Task: estimate the DFT (LDA) result for Ca2Ag2Te2ICl [C2/m] (remark: doubtful: it includes the strain energy of another functional's geometry).
Answer: energy of mixing from CaAgTeI and CaAgTeCl in the R-3m structure 20.44 meV/atom